Computed values

We ran RPBE ΔSCF on r2SCAN+rVV10 geometries on a surface Ta atom (bonded to H and 3 N, and to Si of the adsorbate; level with the adsorbate-free surface's top heavy atom) beside reacted SiMe3(NMe2) (split into C4H12NSi (on Ta), CH2 (on Ta) and H (on Ta)) on bare θ-TaN(0001), ending in Ta (coverage 1.12 per nm²) (remark: its lab check passed, but had no case like this; the surface is metastable, as it has a lower form; its calibration, in a metal, may not carry over; other products may be lower) and found that its Ta 4f7/2 core-level binding energy relative to E_F (calibrated against one experimental peak) is 22.55 eV.

We ran r2SCAN ΔSCF on r2SCAN+rVV10 geometries on a surface Ta atom (bonded to 10 Ta, and to Cl of the adsorbate; 0.1 Å above the adsorbate-free surface's top heavy atom; one of 8 alike) beside reacted WCl5 (split into ClW (on Ta) and 4 × Cl (on Ta)) on clean Ta(110) surface (coverage 0.81 per nm²) (remark: its lab check passed, but had no case like this; other products may be lower) and found that its Ta 4f7/2 core-level binding energy relative to E_F (calibrated against one experimental peak) is 22.06 eV, its Ta 4f7/2 CLS relative to the substrate component is 0.49 eV, its initial-state contribution to the Ta 4f7/2 core-level shift relative to the substrate peak is 0.58 eV and its final-state term of ΔE_B(Ta 4f7/2) relative to the substrate peak is -0.09 eV.